Crystal & System & Functional & Remark & Mean energy of the third-lowest majority-spin Mo d level in the conduction band (above the valence band edge) [eV] & Bottom of the third-lowest majority-spin Mo d level in the conduction band (above the valence band edge) [eV] & Top of the third-lowest majority-spin Mo d level in the conduction band (above the valence band edge) [eV] & Filling of the third-lowest majority-spin Mo d level in the conduction band [%] & Share on Mo of the third-lowest majority-spin Mo d level in the conduction band [%] \\
\hline
Mo-substituted ZnO (P63mc, Zn-site dopant fraction 6.25%, dopant concentration 2.6×10²¹ cm⁻³) & regularly spaced neutral dopants, constrained to the pristine r2SCAN cell, no SO coupling & HSE06 on r2SCAN geometries & not checked against measurements; its carriers are neither clearly free nor bound & 5.16 & 4.66 & 5.27 & 0.0 & 56 \\